DFT results

## rutile TiO2 with 1 Y for Ti and 1 Cl for O in 8 formula units, lowest arrangement found, stress-free, space group Cm, the ideal rutile cell's axes a ≤ b
LDA results
remark: not checked against measurements; undoped rutile TiO2 comes out much too soft; includes local shifts around the defects
mean polar displacement of Ti along a: 0.086 Å
mean polar displacement of Ti along b: 0.091 Å
mean polar displacement of Ti along c: 0.000 Å

## RhB [P63/mmc], r2SCAN structure
PBEsol results
mean Fermi velocity: 8.27 ×10⁵ m/s

## CHCHCHCHCHCHCC on the (111) surface of copper
optB88-vdW//rev-vdW-DF2 results
remark: the same calculation in rev-vdW-DF2 missed its lab check
formation energy (against CH4(g) and H2(g)): 11.15 eV

## (0001) face of ruthenium with atomic oxygen adsorbed in one of every four hcp hollows (2×2 periodicity), reaction H2 → H* + H* (with one H going to the surface's O), lateral cell area 1.01 nm², under 10 Pa of gas
transition-state theory on r²SCAN+rVV10 results
remark: this method missed its lab check on barriers; with estimated vibrations
log10 of the prefactor of the reaction from the adsorbed state in s⁻¹ (250 °C): 12.9
log10 of the rate constant of the reaction from the adsorbed state in s⁻¹ (250 °C): 1.2

## polar orthorhombic (Pca21) ZrO$_{2}$ with Sc on 6.25% of the cation sites and F on 3.12% of the anion sites, fully relaxed, one Zr$_{30}$Sc$_{2}$O$_{62}$F$_{2}$ special quasirandom structure (SQS), single-domain, x_1 along the long axis and x_3 along P, with P referenced to fluorite
r²SCAN+rVV10 results
remark: not checked against measurements
elastic constant C44: 86 GPa
elastic constant C55: 88 GPa
elastic constant C66: 122 GPa

## Si$_{2}$H$_{6}$(ads) → SiH$_{3}$SiH$_{2}$(ads) + H(ads) on TiSi$_{2}$(111) (C54 phase, Si termination, Br precoverage 8.8 nm⁻²), supercell area of 1.36 nm²
r²SCAN+rVV10//rev-vdW-DF2 results
remark: the same calculation in rev-vdW-DF2 missed its lab check on clean surfaces' barriers; the surface itself rearranges; the layer rearranges into a higher form than its reference, and a lower one may exist; an adsorbed state may be short-lived; the layer has a lower arrangement that the search missed; the search may have missed a lower arrangement of the layer; may include a further rebuilding of the surface; the layer is metastable
reverse activation barrier from the separately adsorbed products: 1.33 eV

## amorphous 1:1:2 indium-gallium-zinc oxide, Ga atom (bonded to 4 O; 3.75 Å from the defect) at interstitial H (charge -1; as H on metal; nearest metals Zn at 1.7 Å, In at 1.9 Å, Zn at 3.2 Å, Ga at 3.3 Å and Ga at 3.3 Å)
r²SCAN results
remark: not checked against measurements; a learned potential made the glass; usually not the lowest form at this charge; without the cell's charged background, about 0.2 eV higher per unit of positive charge; with the core hole its sign may differ
initial-state Ga 1s binding-energy shift (relative to its element's mean in the defect-free film): -0.17 eV
initial-state Ga 1s binding-energy shift (relative to the same atom without the defect): -0.07 eV

## O-terminated TiN(111) with 1 ML O on the sites of the next N layer and H on 1/3 of the O atoms, reaction O-H* + HfCpCl3 → O-HfCl3* + CpH (HfCpCl3 = trichloro(cyclopentadienyl)hafnium), surface cell area 0.93 nm²
rev-vdW-DF2//r²SCAN+rVV10 results
remark: r2SCAN+rVV10 missed its lab check on barriers
activation barrier (from the adsorbed state): 1.02 eV
transition-state energy (relative to the separated reactants): 0.21 eV

## reaction AlCpI* → Al(Cp)* + I* on Al-terminated γ-TiAl(110)
rev-vdW-DF2 results
remark: this method missed its lab check; the top lies below the separated reactants or products
activation barrier from the adsorbed reactant: 0.07 eV

## a-InGaZnO$_{4}$ (low density, 5.53 g/cc), H atom (neighbours Zn at 1.69 Å (which has 3 O), Zn at 1.69 Å (3 O); nearest O at 2.74 and 2.88 Å) at an O vacancy holding one H (charge -1; as H on metal; the missing O was bonded to 1 Ga and 3 Zn; nearest metals Zn at 2.0 Å, Ga at 2.2 Å, Zn at 2.5 Å, Zn at 2.5 Å and Zn at 2.7 Å)
LAK on r²SCAN geometries results
remark: such values missed their lab check, which had only other elements; a learned potential made the glass; it may ionize in a larger cell; metals trap two of the electrons, and in HSE06 such forms are almost never as stable as charge +1
quadrupole coupling C_Q of ²H: 0.068 MHz
field-gradient asymmetry η: 0.31

## aqueous [Ti(C$_{2}$O$_{4}$)$_{2}$(OH)$_{2}$]²⁻ ion, distorted octahedral, singlet, ligand bound by 4 carboxyl O; ligand, in any protonation state: oxalate
B3LYP-D4/C-PCM with no outer waters results
shortest bond length from Ti to the ligand's carboxyl O: 2.016 Å
longest bond length from Ti to the ligand's carboxyl O: 2.090 Å
bond length from Ti to hydroxide: 1.827 Å

## methylated amorphous SiO2 (a model of SiOCH), with 2.8 Si-CH3 and 1.4 OH per nm², reaction O-H* + SiH2I2 → O-SiH2I* + HI, 1.45 nm² cell
r²SCAN+rVV10 results
remark: one patch of a glass that a learned potential made; the slab may have a lower form
H-I distance at the transition state (a bond that the reaction forms): 2.36 Å
Si-O distance at the transition state (a bond that the reaction forms): 1.87 Å
O-H distance at the transition state (a bond that the reaction breaks): 0.99 Å
Si-I distance at the transition state (a bond that the reaction breaks): 2.75 Å
lower bound on the transition state's imaginary frequency: 22 cm-1
zero-point correction to the transition-state energy (relative to the separated reactants): 0.04 eV

## gaseous WH2F2, name: difluorodihydridotungsten
PBE0-D3(BJ)//ωB97X-D3(BJ) results
remark: not checked against measurements; a ground state's spin is unsure
vertical ionization energy: 8.85 eV
adiabatic ionization energy: 8.31 eV
vertical electron affinity: 0.67 eV
adiabatic electron affinity: 0.92 eV
anion vertical detachment energy: 1.95 eV

## H-terminated Si(100)-(2×1) (one H per dimer atom), band of the bend of SiH bonded to three Si (4 modes per cell) at the reacting site before the step Si-H* + MoO2Cl2 → Si-MoO2Cl* + HCl, 1.2 nm² surface cell
r²SCAN+rVV10 results
harmonic wavenumber (intensity-weighted mean): 619 cm-1
harmonic wavenumber with D in place of H: 458 cm-1

## layered hexagonal (held flat) AlN with Zn on 16.7% of the cation sites and Hf on 16.7% of the cation sites, stress-free, one quasi-random Al32Zn8Hf8N48 cell
PBEsol results
remark: not checked against measurements
energy relative to the wurtzite phase: 130.5 meV per formula unit

## gaseous PO2H, name: hydridodioxophosphorus
ωB97M-V//ωB97X-D3(BJ) results
O 2p share of the extra electron's orbital in the relaxed anion: 37 %
P 3p share of the extra electron's orbital in the relaxed anion: 30 %
P 3s share of the extra electron's orbital in the relaxed anion: 14 %
H 1s share of the extra electron's orbital in the relaxed anion: 9 %
share of the extra electron's orbital in the relaxed anion that lies outside the free atoms' occupied shells: 9 %
root-mean-square radius of the extra electron's orbital in the relaxed anion: 1.7 Å

## [Cu(CH$_{2}$N$_{5}$)$_{2}$]⁻(aq), linear, singlet, ligand bound by 2 ring N; ligand, in any protonation state: 5-aminotetrazolate
ωB97M-V/SMD//B3LYP-D4 with 12 explicit outer waters results
total intrinsic atomic orbital charge on the outer waters: -0.43 e

## M-phase (P21/c) HfO$_{2}$ (110) film with 8 layers of metal ions and vacuum on both sides, double-sided NH$_{3}$ adsorption, 1 per side per 38 Å² cell
r²SCAN+rVV10 results
remark: not checked against measurements
effective coordination number in cation layer 1 (counted from the surface, mean of both faces): 5.8
effective coordination number in cation layer 2 (counted from the surface, mean of both faces): 6.6
effective coordination number in cation layer 3 (counted from the surface, mean of both faces): 6.7
effective coordination number in cation layer 4 (counted from the surface, mean of both faces): 6.7

## two-atom system of uncharged Cd and Xe in free space, lowest-energy electronic state found
scalar-relativistic r²SCAN results
highest occupied orbital energy (3.75 Å apart): -5.68 eV

## bare W(110), ordered monolayer of the thiol C11H24S (R-SH → RS* + ½ H2, R = undecyl), 3.54 molecules per nm², 1 per cell
BEEF-vdW on rev-vdW-DF2 geometries results
remark: not checked against measurements
reaction energy per molecule (from the uncoated surface and the gas, negative if favourable): -2.87 eV
work function of the uncoated surface: 5.05 eV

## yttrium-doped wurtzite AlN (41.7% of cation sites), zero stress, one Al$_{28}$Y$_{20}$N$_{48}$ SQS supercell, best unconstrained minimum-energy path found for switching 48 f.u.
HSE06 on r²SCAN+rVV10 geometries results
remark: not checked against measurements
switching barrier: 28.0 meV per formula unit

## gaseous ZnEt2(NCMe), name: (acetonitrile)diethylzinc
ωB97M-V//ωB97X-D3(BJ) results
C 2p share of the orbital emptied by vertical ionization: 79 %
H 1s share of the orbital emptied by vertical ionization: 10 %
C 2s share of the orbital emptied by vertical ionization: 6 %
share of the orbital emptied by vertical ionization that lies outside the free atoms' occupied shells: 4 %
root-mean-square radius of the orbital emptied by vertical ionization: 2.3 Å

## wurtzite AlN with Mg on 8.33% of the cation sites and Hf on 8.33% of the cation sites, (0001) film at 0% biaxial strain, one quasi-random Al40Mg4Hf4N48 cell
r²SCAN results
remark: the same calculation in r2SCAN+rVV10 missed its lab check
electromechanical coupling kt²: 10.5 %

## reaction Al(N(CH$_{3}$)$_{2}$)(C$_{2}$H$_{5}$)$_{2}$* → Al(C$_{2}$H$_{5}$)$_{2}$* + N(CH$_{3}$)$_{2}$* on Al/Sc-terminated Al$_{3}$Sc(111)
rev-vdW-DF2 results
Al-N distance in the transition state (breaking bond): 2.84 Å
magnitude of the transition state's imaginary frequency (rigid slab): 120 cm-1
net Bader charge on the adsorbate in the transition state: -1.01 e
zero-point correction to the forward barrier: -0.06 eV